Calculated properties

| Crystal | Space group | System | Method | Remark | Energy of substitution [eV] |
|---|---|---|---|---|---|
| Ga2ZnRuSc4 | No. 166 | Au dopant on a Ru site, 1 in 4 | MS1 | doubtful: it includes the strain energy of another functional's geometry | -0.7 |
| CdPb3S2Te2 | No. 6 | Ga dopant on a Cd site, 1 in 4 | r²SCAN+rVV10 | - | 0.8 |
| Rb2TiCl4Br2 | I4/mmm | Se substituting for Cl, 1 in 16 | DFT (PBEsol) | - | 2.7 |
| hexagonal InGaO3 | P63/mmc | Hg substituting for In, 1 in 8 | SevenNet-l3i5 (machine-learned potential) | - | 4.1 |
| SnAu9Ca2 | No. 12 | Cd dopant on an Au site (6-fold site), 1 in 27 | DFT (PBEsol) | doubtful: two programs disagree under PBEsol | 0.2 |
| PtPdTe3S | - | Cu substituting for Pt in a sheet, 1 in 4 | vdW-DF-cx | doubtful: it includes the strain energy of another functional's geometry | 1.0 |
| Sc4Ba3O9 | No. 166 | Ti dopant on a Sc site (site 2 of 2), 1 in 12 | HSE06 hybrid DFT | - | 1.4 |
| Heusler GaCo2Fe | - | Mo dopant on a Fe site, 1 in 8 | r²SCAN+rVV10 | - | 0.8 |
| PdMnTe2 | No. 160 | Bi dopant on a Te site (next to 3 Mn and 1 Pd), 1 in 14 | r2SCAN meta-GGA | doubtful: it includes the strain energy of another functional's geometry | 1.1 |
| In3Rh2Sc3 | No. 189 | Al dopant on an In site, 1 in 9 | DFT (PBEsol) | - | 0.1 |
| Pd3CoSi4 | No. 6 | Ga dopant on a Si site (site 4 of 4), 1 in 16 | r2SCAN meta-GGA | - | -0.1 |
| AgP3O8 | C2/m | Pt substituting for Ag, 1 in 4 | HSE06 hybrid DFT | - | 2.5 |
| TiHf2Te6 | No. 164 | I dopant on a Te site (site 1 of 3), 1 in 24 | rVV10 | - | -0.4 |
| Pd3TlH | Pm-3m | Ge substituting for Tl, 1 in 7 | r2SCAN meta-GGA | - | 0.1 |
| In3Al5P8 | R3m | S substituting for P (site 1 of 8), 1 in 24 | r2SCAN meta-GGA | - | 0.4 |
| A15 Cr3Si | - | Ag dopant on a Si site, 1 in 8 | DFT (PBEsol) | - | 3.9 |
| Sb2SeTe2 | No. 2 | I dopant on a Se site (6-fold site), 1 in 6 | HSE06+D3(BJ) | - | 0.5 |
| C15 NbCr2 | Fd-3m | Zr substituting for Cr, 1 in 16 | r2SCAN meta-GGA | - | 1.1 |
| wurtz-stannite HgCu2SiS4 | - | Ge dopant on a Hg site, 1 in 4 | MACE-MPA-0 (machine-learned potential) | - | 0.3 |
| Al4Ir5Hf | No. 123 | Ru dopant on an Ir site (13-fold site), 1 in 20 | HSE06 hybrid DFT | doubtful: it includes the strain energy of another functional's geometry | 0.7 |
| NiTi3S6 | No. 163 | Zr dopant on a Ti site (site 2 of 2), 1 in 12 | DFT (PBEsol) | - | -0.2 |
| GaZrSe | No. 129 | S dopant on a Se site, 1 in 8 | DFT-LDA | doubtful: it includes the strain energy of another functional's geometry | -0.6 |
| AlB2-type ScB2 | P6/mmm | C substituting for B, 1 in 16 | PET-OMat-S (machine-learned potential) | - | 0.4 |
| 2H-NbSe2 | No. 194 | Ru dopant on a Nb site, 1 in 8 | r²SCAN-L | doubtful: it includes the strain energy of another functional's geometry | 0.9 |
| Al2Ga2La | No. 139 | Ba dopant on a La site, 1 in 9 | HSE06 hybrid DFT | doubtful: it includes the strain energy of another functional's geometry | 0.9 |
| Au3Sb2 | No. 14 | Cd dopant on an Au site (6-fold site), 1 in 18 | rev-vdW-DF2 | doubtful: it includes the strain energy of another functional's geometry | 0.4 |
| AgRh4Sr2Sb3 | No. 115 | Au dopant on a Rh site (site 1 of 3), 1 in 16 | DFT (PBEsol) | - | 0.9 |
| IrTiGe | No. 190 | Sb dopant on a Ge site, 1 in 12 | SCAN+rVV10 | doubtful: it includes the strain energy of another functional's geometry | 0.8 |
| body-centered cubic W | - | substitutional Pb atom, 1 in 54 | MS0 | doubtful: it includes the strain energy of another functional's geometry | 3.0 |
| L12 TaCo3 | Pm-3m | Sb substituting for Co, 1 in 24 | r²SCAN+rVV10 | doubtful | 0.8 |
| ordered PbS0.25Se0.75 | No. 123 | Cl dopant on a Se site (site 2 of 2), 1 in 12 | DFT (PBEsol) | - | -0.4 |
| double perovskite NbAlSr2O6 | - | Cu dopant on a Nb site, 1 in 4 | HSE06 hybrid DFT | doubtful: it includes the strain energy of another functional's geometry | 13.4 |